Computed values

formula & space group & case & theory & remark & result \\
\hline
a-InGaZnO (In:Ga:Zn = 3:1:1) & - & Ga atom (bonded to 5 O; 3.38 Å from the defect) at an O vacancy with one H 2.9 Å away (charge -1; as H on metal; the missing O was bonded to 2 In, 1 Ga and 1 Zn; the metals nearest to the vacant site are Ga at 1.4 Å, In at 2.0 Å, In at 2.2 Å, Zn at 2.4 Å and Ga at 3.2 Å) & HSE06 on r²SCAN geometries & such values missed their lab check; a learned potential made the glass; the structure isn't a minimum in HSE06; it may ionize in a larger cell; metals trap two of the electrons, and in HSE06 such forms are almost never as stable as charge +1 & ⁷¹Ga quadrupolar coupling constant C_Q -10.5 MHz \\
the aqueous cleavage of the Si-O bond of SiH2(SiH3)-OH (a cluster model of silicon) by F⁻ & - & 3 further explicit waters, etchant at 1 mol/L, associative path & DLPNO-CCSD(T)/CBS//B3LYP-D4 plus ωB97M-V/SMD solvation & this method missed its lab check; the change with temperature is unreliable; rough, as its top isn't a saddle & log10 of the pseudo-first-order Eyring rate constant per bond in s⁻¹ at 80 °C and 1 mol/L etchant -1.7 \\
a single Nb adatom on W(211) & - & - & DFT-PBEsol & the same calculation in r2SCAN+rVV10 missed its lab check on barriers & lowest hopping diffusion barrier 0.659 eV; second-lowest directional hopping barrier for surface diffusion 3.055 eV; activation energy for adatom exchange with a surface atom 1.983 eV \\
F-terminated m-HfO$_2$($\bar{1}$11) (18.3 F nm⁻²) & - & reaction Hf(NMe3)2* + 4 F* → Hf vacancy + HfF4(NMe3)2(g) at a top Hf atom (originally bonded to 6 F; already out on the surface, 6.3 Å from its lattice site), in a rebuilt form of the surface, 1.31 nm² cell & r²SCAN+rVV10 & not checked against measurements; includes a rearrangement of the surface; the surface has many rebuilt forms, and lower ones may exist; the surface is metastable, as it has a lower form & etch product desorption energy 3.67 eV \\
amorphous In-Ga-Zn oxide (In:Ga:Zn = 5:1:6) & - & O vacancy holding one H (charge 0; as H on metal; the missing O was bonded to 2 In and 2 Zn; nearest metals In at 1.6 Å, In at 2.1 Å, Zn at 2.3 Å, Zn at 3.1 Å and Zn at 3.5 Å) & DFT-r2SCAN & not checked against measurements; a learned potential made the glass; it may ionize in a larger cell; this form is never the stable one in HSE06 & standard deviation σ of the entire In, Ga and H hyperfine pattern in ESR 738.2 mT; rms width of the whole ESR spectrum from In, Ga and H hyperfine coupling with the dominant nucleus omitted 11.5 mT; spin PR (fraction of the ~160-atom supercell) 0.027 \\
alpha-aluminum oxide & R$\bar{3}$c & (V$_{O}$ + C$_{O}$) complex, net spin 1 μB at charge -1 and 0 μB at charge -2, in a metastable form at charge -1 & r²SCAN + one-dimensional multiphonon theory with HSE06 coupling & such values missed their lab check badly, and real capture can be far faster & direct multiphonon electron capture cross-section at 300 K, charge state -1 3.6e-20 cm² \\
a 4-atom Mg cluster on bare TiC(100) & - & lowest form found, unreacted with the surface & r²SCAN+rVV10 & this method missed its lab check; a much lower form may have been missed & average adatom–adatom binding energy per atom of the cluster, isolated-adatom reference (positive = attractive) 0.48 eV; energy required to detach a single atom from the cluster onto the bare surface as an isolated adatom 0.74 eV; energy per atom relative to the bulk metal 0.17 eV; cohesive energy per atom of the adsorbed cluster, including its bonding to the surface, vs. free atoms (positive = bound) 1.64 eV; reaction energy for dissociation into adsorbed fragments of 2 and 2 atoms 0.86 eV \\
Si solute at the Σ9 (114)[1$\bar{1}$0] STGB in fcc Ir & - & substituting for Ir, 3.19 solute atoms per nm² & PBEsol + Landauer transport & the same calculation in r2SCAN missed its lab check on pure metals' clean boundaries; a lower structure may exist; may not be converged & solute-induced increase in specific grain boundary resistance 0.071 fΩ m²; ASR (area-specific resistance) 0.614 fΩ m²; mean electron reflectivity 55.9 %; Landauer conductance divided by cross-sectional area 0.9103 ×10¹⁵ S/m² \\
monoclinic HfO2 & P21/c & S on O's site next to interstitial H, charge +3, on the O site with 3 Hf at 2.04 to 2.14 Å, atom: S with 1 O at 1.70 Å and 4 Hf at 2.50 to 3.23 Å, part of the defect & PBEsol ΔSCF on r²SCAN geometries & such values missed their lab check, which had only other elements & S 2p XPS chemical shift vs. S on the O site (q = 0) 3.31 eV \\
P(CH$_3$)$_3$ adsorbed on the θ-phase CuAl$_2$ (101) surface, Al/Cu-terminated & - & 1.41 nm² cell & optB88-vdW//rev-vdW-DF2 & not checked against measurements; the surface itself rearranges; at best metastable in rev-vdW-DF2; a forced packing, past saturation & average adsorption energy per adsorbate at a coverage of 4.3 nm⁻² (negative if bound) -0.43 eV \\
added nickel atom in amorphous silicon oxycarbide with 9% C and no H & - & charge +1, mean over cells & r²SCAN+rVV10 on r²SCAN geometries & not checked against measurements; the glass is a bond-switching model & migration barrier over 10 Å from the lowest-energy site 1.28 eV \\
the reaction SiH4* + F* → SiH3* + HF* on Si-terminated IrSi(011) (axes b < a < c) precovered with 5.1 F per nm² & - & 1.57 nm² cell & rev-vdW-DF2 & this method missed its lab check on clean surfaces' barriers; the barrier may be too high, as the path starts above the reactants' lowest state; DFT didn't follow the whole path; the clean surface's value is doubtful & transition-state destabilization relative to the clean surface, both energies referenced to the gas (positive = less stable) 0.43 eV \\
hydroxylated anatase TiO$_2$(001) with 4.7×10¹⁴ cm⁻² terminal OH groups & - & reaction O-H* + GaMe3 → O-GaMe2* + CH4 (first ligand exchange), 1.28 nm² cell & RPBE//r²SCAN+rVV10 & r2SCAN+rVV10 missed its lab check on barriers & energy barrier measured from the adsorbed state 0.54 eV; transition-state energy relative to the separated reactants 0.55 eV; reverse barrier height with respect to the products in their adsorbed state 1.49 eV \\
Ge(100)-(2×1), with one OH and one H on each dimer, and every OH on the same side of the row & - & band of the torsion of OH bonded to Ge (the higher in wavenumber of 2 such; one mode per cell) at the reacting site after the step O-H* + Hf(NEtMe)4 → O-Hf(NEtMe)3* + HNEtMe, 1.3 nm² cell & r²SCAN+rVV10 & not checked against measurements; the product may have lower forms & per-cell infrared absorption intensity for light polarized normal to the surface 0.0 km/mol \\
AlI$_3$ on the Al-terminated (110) surface of Al$_3$Ti precovered with 15.0 F/nm² & - & 1.4 nm² cell & optB88-vdW//rev-vdW-DF2 & the same calculation in rev-vdW-DF2 missed its lab check on clean surfaces; the surface itself rearranges; it may split as it lands; an adsorbed state may be short-lived; the layer has a lower arrangement that the search missed; may include a further rebuilding of the surface; it binds differently on the clean surface & shift in adsorption energy vs. the clean surface (positive if weaker) 1.08 eV \\
the second intermediate in the aqueous cleavage of the Si-Si bond of Si(SiH3)2F-SiH3 (a cluster model of silicon) by NH2O⁻ & - & 3 further explicit waters, etchant at 1 mol/L, associative path; at this point: adduct & B3LYP-D4/C-PCM & - & length of the Si–Si bond to the leaving group 2.428 Å \\